Computed values

Mo1 S1 Se1 (No. 164), As replacing S (As_S) by the study of a defect (r2SCAN+rVV10, against HSE06's band edges) → mid-gap defect formation energy in the most favourable chemical-potential limit 0.30 eV
tetragonal YOF, Zn replacing Y (Zn_Y) by the study of a defect (r2SCAN, against HSE06's band edges, with one trapped carrier's self-interaction removed) → mid-gap defect formation energy in the most favourable chemical-potential limit 0.49 eV
GaAl3P4 (P-43m), Cr on Al's site by the study of a defect (r2SCAN, against HSE06's band edges) → mid-gap defect formation energy in the most favourable chemical-potential limit 1.64 eV
open-framework Si (Si24) (Cmcm), Ta on Si's site by the study of a defect (r2SCAN, against HSE06's band edges) → mid-gap defect formation energy in the most favourable chemical-potential limit 4.55 eV, ΔHf of the defect at EF = E_VBM + Eg/2 on its energetically preferred site, in its most favorable growth limit 4.55 eV
Rh2O3(II)-type Al2O3, Ti replacing Al (Ti_Al) by the study of a defect (r2SCAN, against HSE06's band edges) → mid-gap defect formation energy in the most favourable chemical-potential limit 0.83 eV
brookite (TiO2), Co replacing Ti (Co_Ti) by the study of a defect (r2SCAN, against HSE06's band edges) → mid-gap defect formation energy in the most favourable chemical-potential limit 1.16 eV, ΔHf of the defect at EF = E_VBM + Eg/2 on its energetically preferred site, in its most favorable growth limit 1.16 eV
Ba1 O9 Si4 (No. 150), interstitial Fe (Fe_i) by the study of a defect (r2SCAN, against HSE06's band edges) → mid-gap defect formation energy in the most favourable chemical-potential limit 3.05 eV, interstitial E_f at EF = Eg/2 (elemental chemical potential) 3.05 eV
As4 Mg1 Si2 Zn1 (No. 82), Na replacing Zn (Na_Zn) by the study of a defect (r2SCAN, against HSE06's band edges, with one trapped carrier's self-interaction removed) → mid-gap defect formation energy in the most favourable chemical-potential limit 0.73 eV
O9 Te2 V2 (No. 43), Co replacing Te (Co_Te) by the study of a defect (r2SCAN, against HSE06's band edges) → mid-gap defect formation energy in the most favourable chemical-potential limit 2.85 eV
ordered Sb2Se2.625S0.375 (No. 2), Sn replacing Se (Sn_Se) by the study of a defect (r2SCAN+rVV10, against HSE06's band edges) → mid-gap defect formation energy in the most favourable chemical-potential limit 1.38 eV
AgIn3Sb2Te2 (P-4m2), interstitial F by the study of a defect (r2SCAN+rVV10, against HSE06's band edges) → mid-gap defect formation energy in the most favourable chemical-potential limit 0.83 eV, interstitial E_f at EF = Eg/2 (elemental chemical potential) -2.81 eV
2H-WSe2, P replacing Se (P_Se) by the study of a defect (r2SCAN+rVV10, against HSE06's band edges) → mid-gap defect formation energy in the most favourable chemical-potential limit 0.55 eV